Simulation summary

Within r2SCAN, copper interstitial in amorphous MgSiO$_3$ (charge +1, mean over cells' lowest sites) (remark: this method missed its lab check; a learned potential made the glass) is found to have a first-neighbour distance of the Cu atom of 1.85 Å.
Within r2SCAN, copper interstitial in amorphous SiO$_2$ (charge 0, mean over cells' lowest sites) (remark: this method missed its lab check; a learned potential made the glass) is found to have a first-neighbour distance of the Cu atom of 1.92 Å.
an extra Cu atom in amorphous GeO2 (charge +2, mean over cells' lowest sites) was studied in r2SCAN (remark: this method missed its lab check; a learned potential made the glass), where its first-neighbour distance of the Cu atom equals 1.92 Å.
Cu_Ti at the prismatic ⟨a⟩ edge dislocation in hexagonal Ti [P6$_3$/mmc, No. 194] (Burgers vector 1/3⟨11-20⟩, line along [0001], glide plane (1-100), one defect per 9.2 Å of line) was studied in PBEsol, where its shortest interatomic distance to Cu at the core equals 2.51 Å, its Löwdin charge on Cu at the dislocation core equals 0.50 e, its separation between the most favourable binding site and the centre of the dislocation core equals 1.3 Å and its excess Voronoi volume of its most stable site in the clean dislocation core equals -4.4 %.
Cu on Ga's site at the As core of the 90° Shockley partial in GaAs [F-43m] (Burgers vector 1/6⟨112⟩, line along ⟨110⟩, glide plane (111), core structure: glide set, with the double-period reconstruction, one defect per 16.0 Å of line) was studied in r2SCAN, where its shortest interatomic distance to Cu at the core in charge state -2 equals 2.35 Å, its Löwdin Q(Cu), core site, charge state -2 equals 0.74 e, its distance of the lowest-energy site from the dislocation core centre, charge state -2 equals 0.7 Å and its excess Voronoi cell volume in the defect-free core at its preferred segregation site (charge state -2) equals 3.0 %.
Within r2SCAN, an additional Cu atom in porous low-k organosilicate (SiCOH) containing two CH3 groups for every three Si (charge -1, mean over cells' lowest sites) (remark: this method missed its lab check; the glass is a bond-switching model) is found to have a first-neighbour distance of the Cu atom of 1.65 Å.
Cu at an Co lattice site, (0001)⟨11-20⟩ edge dislocation, in hexagonal Co [P6$_3$/mmc, No. 194] (Burgers vector 1/3⟨11-20⟩, line along ⟨1-100⟩, glide plane (0001), one defect per 8.7 Å of line) was studied in RPBE, where its shortest interatomic distance to Cu at the core equals 2.46 Å, its Löwdin charge on Cu at the dislocation core equals 0.38 e, its Hirshfeld-projected atomic moment of copper at the dislocation core equals 0.08 μ_B, its separation between the most favourable binding site and the centre of the dislocation core equals 3.1 Å and its excess Voronoi volume of its most stable site in the clean dislocation core equals 6.3 %.
an extra Cu atom in amorphous CaMgSi2O6 (charge -1, mean over cells' lowest sites) was studied in r2SCAN (remark: this method missed its lab check; a learned potential made the glass), where its first-neighbour distance of the Cu atom equals 1.91 Å.